## gaseous ZrI3, name: zirconium triiodide
ωB97X-D3(BJ) results
Zr–I distance (center to ligand): 2.652 angstrom
bond angle ∠(I–Zr–I): 120 °

## low-density SiO2 glass, one Cl2 molecule, transition-state structure in the ring of 9 Si and 9 O forming one cell's limiting constriction, whose centre lies 2.82 Å from the nearest atom of the undistorted network, shortest contact 2.96 Å from guest Cl to host O
r2SCAN+rVV10 results
remark: the glass is a bond-switching model
atoms-in-molecules (AIM) net molecular charge: 0.02 e
bond length r of the molecule: 1.980 angstrom
maximum host-atom displacement: 0.26 angstrom
strain energy stored in the glass: 0.12 eV

## amorphous SiO2 with a monoclinic HfO2(001) overlayer, Hf atom (bonded to 2 H at 2.02 Å and 6 O at 2.10 to 2.40 Å; bonded to the added H; 1.4 Å into the monoclinic HfO2 from the interface) at an O vacancy with added 2 H (charge 0; 1.2 Å into the monoclinic HfO2 from the interface) in a stack
r2SCAN ΔSCF on HSE06 geometries results
remark: atoms' shifts narrowly missed their lab check; one small model of the interface; the frozen core made Hf's shifts 21% too large in test molecules
ΔEB(Hf 4f) relative to the same atom in the defect-free system: -0.19 eV

## RuO4 adsorbed on Al-terminated RuAl(100) precovered with 2.8 CH3 per nm², 1.07 nm² cell
rev-vdW-DF2 results
remark: the surface itself rearranges
shortest Ru–Al bond length between adsorbate and surface: 2.45 angstrom
shortest bond from adsorbate Ru to surface Ru: 2.74 angstrom
shortest O–Al bond length between adsorbate and surface: 1.82 angstrom
intramolecular Ru–O bond length of the adsorbed species: 2.10 angstrom

## beta-Si3N4 [#176], oxygen-oxygen pair (O_{i}–O_{i}), most stable configuration of each charge state
r²SCAN results
remark: not checked against measurements
double acceptor level (-/2-) above Ev: 1.97 eV
∂(ε(-1/-2) − E_VBM)/∂P: 1 meV/GPa
linear pressure coefficient of E_CBM − ε(-1/-2): 14 meV/GPa

## w-AlN, interstitial tungsten
HSE06 results
remark: a lower state may be missing; spin-orbit coupling matters here, and is left out; less sure for a partly filled d or f shell; the host's gap may be too narrow; this method missed its lab check
triple donor level (3+/2+) above Ev: 2.14 eV
triple donor level (3+/2+) below Ec: 3.46 eV
double donor level (2+/+) above Ev: 2.96 eV
double donor level (2+/+) below Ec: 2.63 eV
donor level (+/0) above Ev: 3.80 eV
donor level (+/0) below Ec: 1.79 eV

## substitutional Zn on Al sites at the θ-CuAl2 (101)[010] symmetric tilt boundary, solute coverage 4.34 atoms/nm²
r²SCAN results
remark: a lower structure of the clean boundary exists
minimum Zn-Cu distance: 2.43 angstrom
minimum Zn-Al distance: 2.62 angstrom
Bader charge on the zinc solute: -0.40 e
grain boundary expansion relative to the clean boundary, measured along the boundary normal: -0.05 angstrom

## gas-phase dissociative ionization e⁻ + Hdmap → (CH3)2NCH2C(CH3)OH + H⁺ + 2 e⁻, parent molecule: 1-dimethylamino-2-propanol
CCSD(T)//ωB97X-D3(BJ) results
thermodynamic threshold (T = 0 K): 17.52 eV

## [Cu(CHO2)(H2O)2] in aqueous solution, distorted T-shaped, singlet, ligand bound by 1 carboxyl O; ligand, in any protonation state: formate
ωB97M-V/SMD//B3LYP-D4 with no outer waters results
HOMO energy: -8.666 eV
LUMO level (possibly a diffuse orbital): 0.619 eV
implicit solvation energy: -87.2 kJ mol⁻¹
molecular electric dipole moment: 9.39 D

## uncovered Ru(0001) compared with a SiOCH surrogate, methylated amorphous SiO2 carrying 2.8 Si-bound CH3 and 1.4 OH per nm², initial uptake of (2,4-dimethylpentadienyl)(ethylcyclopentadienyl)ruthenium after the inhibitor aniline (100 Pa; a layer with a one-molecule gap in each cell wherever it stays), P_prec = 10 Pa
transition-state theory on rev-vdW-DF2//r2SCAN+rVV10 (no better than guessing on published processes) results
remark: this method missed its lab check on sticking probabilities; first steps on ideal surfaces, not a film's selectivity; one patch of a glass that a learned potential made; the limits are for a further step that takes 1 s or no time; the slab may have a lower form; this approach missed its lab check on selectivity; uptake on Ru(0001) may be too high; uptake on SiOCH is rough
minimum log10 ratio of the uptake rate on Ru(0001) to that on SiOCH at 150 °C: 11.8
upper bound on log10 of the uptake-rate ratio, Ru(0001) to SiOCH, at 150 °C: 13.3

## 3-layer stack of H-MoTe2 in AbA BcB CbC stacking, stacking notation starts at the bottom, capitals mark anions
HSE06-D3(BJ) on r2SCAN+rVV10 geometries results
remark: not checked against measurements
Δφ (electrostatic potential in vacuum, above minus below): -51.6 mV
2D sheet polarization normal to the plane (positive toward the top): -0.457 pC/m

## amorphous oxide of In and Zn in the atomic ratio 5:1, O atom (bonded to 2 In and 2 Zn; 3.46 Å from the defect) at interstitial H (charge +1; as a hydroxyl; nearest metals In at 2.6 Å, In at 2.7 Å, In at 2.7 Å, In at 2.8 Å and In at 3.0 Å)
r²SCAN results
remark: such values missed their lab check; a learned potential made the glass
¹⁷O quadrupolar coupling constant C_Q: -2.60 MHz
EFG asymmetry parameter η: 0.58

## short-circuited capacitor of tetragonal P4mm KNbO3(001) with TiN(001) electrodes, 17 cation planes thick, ending in KO, rock-salt TiN strained to fit the film, abrupt single-domain model, polarity named as it started
HSE06 band edges on the r2SCAN+rVV10 line-up results
remark: this method missed its lab check; the electrode is strained by up to 6.0%; the film lost most of its polarization as it relaxed; carriers spilled into the film in r2SCAN+rVV10, so barriers and fields reflect a pinned band edge, not the interface; rough, as the potential in the film isn't linear
electron barrier height for polarization directed away from the interface: -0.26 eV
conduction-band offset from the electrode Fermi level (P toward the interface): -0.24 eV
hole barrier Φh at the interface with negative bound polarization charge: 3.14 eV
Schottky barrier for holes ΦBp (P toward the contact): 3.12 eV

## a-HfO2 (6.7 OH/nm²), H2 adsorbed on a full inhibitor layer of butylphosphonic acid (bound by BuPO3H2 + OH* → PC4H10O3* + H2O; 3.3 per nm²), slab cell with a surface area of 1.19 nm²
transition-state theory on rev-vdW-DF2//r2SCAN+rVV10 results
remark: r2SCAN+rVV10 missed its lab check on layers' densities and losses; one patch of a glass that a learned potential made
decadic logarithm of the molecular desorption rate constant in s⁻¹ at 150 °C: 11.9
decadic logarithm of the molecular desorption rate constant in s⁻¹ at 250 °C: 11.8
decadic logarithm of the molecular desorption rate constant in s⁻¹ at 350 °C: 11.6
decadic logarithm of the molecular desorption rate constant in s⁻¹ at 450 °C: 11.5

## 4H-SiC, oxygen-phosphorus pair (O_{C}–P_{C}), most stable configuration of each charge state
r²SCAN results
remark: the pair may not be bound; not checked against measurements
relaxation volume of the defect with charge +3, electron chemical potential at the VBM: 11.8 Å³
V_rel (q = +3, EF = CBM): 12.9 Å³
slope of defect formation energy vs. (001) biaxial tensile strain, charge state +3, Fermi level at VBM: -452 meV/%
minimum ∂E_form/∂ε over orientations, uniaxial tension along [100] with lateral relaxation, charge state +3, Fermi level at Ev: -198 meV/%
max ∂E_form/∂ε for [100] uniaxial stress, tension positive, maximum taken over orientations, charge state q = +3, εF = VBM: -147 meV/%

## amorphous In-Ga-Zn oxide (In:Ga:Zn = 1:3:6), O atom (neighbours Ga at 1.80 Å (which has 4 O), Zn at 1.96 Å (5 O), In at 2.14 Å (5 O)), defect-free, quenched sample 2, 1 eV broadening, energy scale calibrated to ZnO's measured peak
LAK with a full core hole on r2SCAN geometries results
remark: such values missed their lab check; a learned potential made the glass
onset energy of the oxygen K-edge NEXAFS spectrum at the 0.25 Mb level: 531.89 eV
centroid energy of the O K-edge absorption spectrum between 528 and 548 eV: 538.32 eV
O K-edge XANES peak energy (peak 1 of 3): 533.4 eV
O K-edge absorption peak energy (2nd of 3 peaks): 535.4 eV
position of the 3rd of 3 oxygen K-edge X-ray absorption peaks: 538.4 eV